First-principles data

According to rev-vdW-DF2, the reaction Ir(cod)(Cp)* → Ir(cod)* + (Cp)* on Ir(100) (cod: 1,5-cyclooctadiene) (remark: DFT didn't follow the whole path) has an iridium-carbon distance in the activated complex (bond being broken) of 2.33 angstrom, a magnitude of the TS imaginary frequency with the slab atoms held fixed of 38 cm-1, a Bader charge on the adsorbate in the transition state (net) of 0.17 e and a ZPE correction to the forward barrier of -0.02 eV.
According to RPBE//rev-vdW-DF2, the reaction MoCp(CO)2(NO)* + H* → Mo(CO)2(NO)* + CpH* on Mo(111) (remark: an adsorbate's ring lies on the surface, and has nearly left its metal; the saddle is only one stage's, and another may be higher; DFT didn't follow the whole path) has a reaction barrier referenced to the separately adsorbed reactants of 1.69 eV.
According to r2SCAN, an O atom (bonded to 2 In and 1 Zn; 3.33 Å from the defect) at an O vacancy (charge +2; the missing O was bonded to 2 In and 2 Zn; nearest metals Zn at 2.0 Å, In at 2.2 Å, Zn at 2.3 Å, In at 2.4 Å and In at 3.6 Å) in amorphous InZnO_x (In/Zn = 2/1) (remark: not checked against measurements; a learned potential made the glass; includes a lasting rearrangement of the glass; without the cell's charged background, about 0.2 eV higher per unit of positive charge; with the core hole its sign may differ) has an initial-state O 1s core-level shift (CLS) from the mean O binding energy in the defect-free film of -0.20 eV and a defect-induced initial-state shift in the O 1s binding energy of the same atom of 0.03 eV.
At the HSE06 on r2SCAN geometries level, an In atom (bonded to 6 O; 3.22 Å from the defect) at an O vacancy (charge +2; the missing O was bonded to 2 In and 1 Ga; nearest metals Ga at 1.9 Å, In at 2.5 Å, In at 2.8 Å, In at 3.2 Å and In at 3.6 Å) in amorphous In-Ga oxide (In:Ga = 2:1) (remark: such values missed their lab check, which had only other elements; a learned potential made the glass; includes a lasting rearrangement of the glass) shows a quadrupole coupling constant C_Q of ¹¹⁵In of 176 MHz.
According to r2SCAN with HSE06 band edges, interstitial C in Ga3AlP4 (space group P-43m) (an ordered alloy, in the growth that favours it most, with chemical potentials relative to the elements of 0 eV for C) (remark: a lower state may be missing; not checked against measurements) has a formation energy at the VBM for charge state +2 of 3.65 eV, a formation energy at the VBM for charge state +1 of 3.83 eV, a formation energy at the VBM for charge state 0 of 4.50 eV, a formation energy at the VBM for charge state -1 of 5.95 eV, a formation energy at the VBM for charge state -2 of 8.35 eV and a formation energy with the Fermi level at midgap of 4.50 eV.
At the ωB97M-V//ωB97X-D3(BJ) level, the gas-phase dissociation AlCl(SMe)⁺ → AlCl + SMe⁺ (rearranged) (remark: not checked against measurements) shows a reaction energy for dissociation at 0 K of 2.32 eV.
At the HSE06 ΔSCF level, an N atom (bonded to 2 Si at 1.74 to 1.75 Å and 1 Ga at 1.97 Å; 0.0 Å from the defect's centre; 1.3 Å into the amorphous Si3N4 from the interface at the Ga face (0001) of GaN) at an N dangling bond (backed by two Si and one Ga) (charge 0; spin moment 1 μB; 1.3 Å into the amorphous Si3N4 from the interface at the Ga face (0001) of GaN) in a stack of Si3N4 on the polar faces of GaN (remark: atoms' shifts narrowly missed their lab check; one small model of the interface; the mean of any spin-split line; the carrier is trapped on other atoms nearby) shows a N 1s core-level shift relative to the same atom in the defect-free structure of -1.76 eV.
According to r2SCAN+rVV10, the etch step CF3I(g) → CF3 (on 1 In) + I (on 1 As) (CF3I breaking its C-I bond) on bare (110) facet of InAs (periodic surface cell, 1.57 nm² in area) (remark: not checked against measurements) has an E(TS) − E(adsorbed state) of 0.94 eV, a saddle-point energy relative to the separated reactants of 0.32 eV and a reverse reaction barrier of 0.97 eV.
According to HSE06 (relaxed in HSE06), O-site vacancy in 2:1 In:Al amorphous oxide (cation atomic ratio) (sample of 10 electron-trapping sites, Fermi energy at the conduction band edge) (remark: a learned potential made the glass; not checked against measurements) has a sites stable in the 0 charge state, as a share of all sites of 50 % and a sites stable in the +2 charge state, as a share of all sites of 50 %.
At the transition-state theory on r2SCAN+rVV10 level, an individual Au atom on an uncovered NiAl(110) substrate (remark: this method missed its lab check on barriers) shows a hopping rate per path in the easiest direction at 25 °C of 1.9e+06 s⁻¹, a hopping rate per path in the easiest direction at 100 °C of 2.9e+07 s⁻¹, a hopping rate per path in the easiest direction at 250 °C of 6.1e+08 s⁻¹ and a hopping rate per path in the easiest direction at 400 °C of 3.3e+09 s⁻¹.
At the rev-vdW-DF2 level, an ordered monolayer of the alcohol C8H18O (R-OH → RO* + H*, R = octyl, H* on a surface anion) on Al2O3(1-102) (α phase, clean surface) (remark: not checked against measurements; a small difference, which magnifies errors) shows a ΔE per added molecule (2.74 → 4.11 molecules/nm², ΔE < 0 favorable) of -2.6 eV.
At the PBE0-D3(BJ)//ωB97X-D3(BJ) level, the gas-phase dissociation CoCp(CO)(NCMe) → CoCp(CO) + MeCN (NCMe: acetonitrile) (remark: not checked against measurements; a ground state's spin is unsure) shows a BDE(0 K) of 0.45 eV.
At the LAK on r2SCAN geometries level, an O atom (bonded to 3 In; 3.72 Å from the defect) at interstitial H (charge -1; as H on metal; nearest metals In at 1.8 Å, Ga at 2.5 Å, Zn at 2.7 Å, In at 3.0 Å and Ga at 3.1 Å) in amorphous In-Ga-Zn oxide (In:Ga:Zn = 3:2:1) (remark: such values missed their lab check; a learned potential made the glass; usually not the lowest form at this charge) shows a ¹⁷O NMR quadrupolar coupling parameter C_Q of 2.89 MHz.
According to HSE06, Ti substituting for Hf adjacent to Si substituting for Hf in HfO2 (space group Pca21, #29) (most favourable atomic arrangement for each defect charge) (remark: the supercell may bias an open shell's anisotropy; not checked against measurements) has a variation in defect formation energy with Fermi level at the top of the valence band, charge state -1, isotropic volume change of -1.5% of -105 meV, a variation in defect formation energy with Fermi level at the top of the valence band, charge state -1, isotropic volume change of +1.5% of 83 meV, a change in defect formation energy at -2% biaxial strain in the (001) plane for charge state -1, with the Fermi level at the VBM of -183 meV, a change in defect formation energy at +2% biaxial strain in the (001) plane for charge state -1, with the Fermi level at the VBM of -113 meV, a ΔEf (q = -1, EF = E_VBM) at -1% strain under uniaxial stress along [100] of 58 meV and a ΔEf (q = -1, EF = E_VBM) at +1% strain under uniaxial stress along [100] of -84 meV.
At the DD-r2SCAN level, Sb substituting for Zn in zincite (OZn) (total magnetic moment 0 μB for q = +3 and 1 μB for q = +2, metastable configuration at q = +2) (remark: one charge is never the lowest (negative U); from an extrapolated curve; such barriers missed their lab check, and real ones can be far lower) shows a classical electron-capture energy barrier from the crossing of the configuration-coordinate curves, initial charge +3 of 0.03 eV, a ΔEb for e⁻ capture (Marcus), initial charge state +3 of 0.00 eV and a Marcus hole-capture barrier, q = +2 of 0.50 eV.
According to optB88-vdW//rev-vdW-DF2, the reaction Al(CH3)* → Al* + CH3* on Al/Rh-terminated RhAl(110) precovered with 5.9 Al(CH3) per nm² (slab area 1.01 × 10⁻¹⁴ cm² per cell) (remark: this method puts whole depositions too far uphill; the layer rearranges into a higher form than its reference, and a lower one may exist) has a reaction energy with each species adsorbed separately of 1.73 eV.